Computed values

Calculations on L10 AuCu (P4/mmm) (+2% uniaxial strain along [110]) with HSE06 (remark: doubtful: it relaxed to a cell whose proportions differ from the given one's by over 8%) yield a calculated bandgap of 0.00 eV. With MACE-MPA-0 (machine-learned potential), we obtain for AlSiP (Cm) a V/N of 20.8 Å³/atom. With r2SCAN, we obtain for CdCN2 (R-3m) (+3.6% shear strain between [11-20] and [1-100]) a strain energy of 1.602 meV per atom and a shear component of the stress tensor of 1.079 GPa. With evGW0@r2SCAN, we obtain for SrFe2S4 (I4/m) (on the lattice of BaFe2S4) a calculated direct gap Eg,dir of 3.647 eV. Calculations on Ru2Cu (I4/mmm) with r2SCAN yield a phonon-limited basal-plane resistivity at 300 K of 6.040 micro-ohm cm, a phonon-induced electrical resistivity in the c direction at 300 K of 11.59 micro-ohm cm, an electron-phonon coupling constant λ of 0.295 and an electron mean free path λ (300 K) of 10.72 nm. Calculations on Li2AgAsS4 (I-42m) with PET-MAD-S 1.6 (machine-learned potential) yield a second-order elastic constant C44 of 19.49 GPa, a Poisson's ratio (Hill) of 0.336, a longitudinal wave speed cL in a polycrystal of 4.261 km s⁻¹, a speed of sound (shear waves, polycrystal) of 2.120 km s⁻¹ and a θD^el of 257.3 K. Calculations on InGa2AlP2As2 (Cm) with r2SCAN yield a wavenumber of the lowest-lying optical phonon at the Brillouin zone centre (negative if imaginary) of 57.55 1/cm. With PBEsol, we obtain for Hf3Co (P4/mmm) a V/N of 18.1 Å³/atom. With PET-MAD-S 1.6 (machine-learned potential), we obtain for Hf3ZrRh2 (P4/mmm) a second-order elastic constant C44 of 48.84 GPa, a Poisson's ratio (Hill) of 0.353, a longitudinal wave speed cL in a polycrystal of 3.687 km s⁻¹, a speed of sound (shear waves, polycrystal) of 1.758 km s⁻¹ and a θD^el of 220.4 K. With PBEsol, we obtain for AgCuAl2S2Te2 (C2) (remark: doubtful) a directional harmonic mean hole mass ⟨1/mh*⟩⁻¹ of 0.640 m_e. With r2SCAN, we obtain for K2MnCl4Br2 (I4/mmm) (+2.4% biaxial strain in the (001) plane, other dimensions held) a wavenumber of the lowest-lying optical phonon at the Brillouin zone centre (negative if imaginary) of -26.47 1/cm. Calculations on CaGa2S2Te2 (C2) with r2SCAN yield an electron effective mass of 0.53 m_e.